An In atom (with a share of the trapped electrons; neighbours O at 2.09, 2.13, 2.18 and 2.42 Å; nearest metal Zn at 2.67 Å; 1.81 Å from the defect) at an O vacancy (charge 0; the missing O was bonded to 2 In, 1 Ga and 1 Zn; nearest metals In at 1.8 Å, Zn at 1.9 Å, Ga at 2.2 Å, In at 2.7 Å and Zn at 3.2 Å) in amorphous InGaZnO4 was studied in r²SCAN (remark: such values missed their lab check, which had only other elements; a learned potential made the glass), where its ¹¹⁵In NQCC (C_Q) equals -250 MHz and its electric field gradient asymmetry parameter equals 0.29.